DFT results

1. single Hf atom adsorbed at a close-packed step of Cu(100): r2SCAN+rVV10 (remark: this method missed its lab check on metal adatoms; one such structure, met by chance) adsorption energy from the isolated gas-phase atom, surface-incorporated or rearranged configuration -5.884 eV